Calculated properties

Calculations on Cu3PO4 [P-3m1] with r2SCAN shifted to the HSE06 gap yield a long-wavelength refractive index of 2.08, an ε_inf of 4.33, a n(589 nm) of 2.24, a birefringence Δn at long wavelengths of 0.001, an optical anisotropy Δn (589 nm) of 0.046 and an absorption threshold for vertical transitions at α = 1 μm⁻¹ of 2.50 eV.

With r2SCAN+rVV10 shifted to the HSE06 gap, we obtain for C19H14O4 [P-1] a long-wavelength refractive index of 1.81, an ε_inf of 3.26, a n(589 nm) of 1.86, a birefringence Δn at long wavelengths of 0.327, an optical anisotropy Δn (589 nm) of 0.372 and an Abbe number Vd of 18.